Simulation summary

We ran DFT-PBE on orthorhombic Ca₂CrF₆ (Imma) and found that its maximum local magnetic moment is 2.66 μ_B, its saturation magnetisation μ_0M_s is 0.00 T and its E(lowest non-FM order) − E(FM) is -274 meV per magnetic atom.
We ran r²SCAN+U on LiMn2FeO4 (I-4) and found that its density is 4.07 g cm⁻³ and its formation energy with respect to competing phases is 11 meV/atom.
When cubic lithium bromide (LiBr) (F-43m) is calculated with r²SCAN+rVV10, the net spin moment is 0.00 μ_B/atom.
We ran DFT-r2SCAN on monoclinic Cu₂HgS₂ (C2) and found that its volume per atom is 19.7 Å3/atom.